Calculated properties

methanol on the bare ZrN(100) surface, undissociated, 0.73 molecules/nm² / r2SCAN+rVV10 (remark: the program warned about an electronic state) / minimum O-Zr distance between adsorbate O and surface Zr 2.38 Å / largest adsorption-induced change in C-O bond length 0.015 Å / largest adsorption-induced change in O-H bond length 0.011 Å / largest adsorption-induced change in C-H bond length -0.004 Å
hexafluoroacetylacetone (enol) adsorbed on fluorinated monoclinic ZrO2(-111), with 18.0 F per nm², undissociated, 0.75 molecules/nm² / r2SCAN+rVV10 (remark: the surface is metastable, as it has a lower form; a bond of the surface opens) / minimum O-Zr distance between adsorbate O and surface Zr 2.21 Å / shortest hydrogen bond donated by the adsorbate's O-H group, H···F distance 1.46 Å